DFT results

Compound, System, Method, Remark, Result
pristine (-111) facet of monoclinic-phase ZrO2, "ordered monolayer of the carboxylic acid C13H23F3O2 (R-COOH → RCOO* + H*, R = 12,12,12-trifluorododecyl, H* on a surface anion)", BEEF-vdW on rev-vdW-DF2 geometries, "not checked against measurements; a small difference, which magnifies errors", differential reaction energy per molecule from 2.25 to 4.51 molecules/nm² (negative = favorable) -1.0 eV
clean alpha-Al2O3 (1-102), "ordered monolayer of the sulfonic acid C6H6O3S (R-SO3H → RSO3* + H*, R = phenyl, H* on a surface anion)", rev-vdW-DF2, "not checked against measurements; a small difference, which magnifies errors", differential reaction energy per molecule from 2.74 to 4.11 molecules/nm² (negative = favorable) -3.6 eV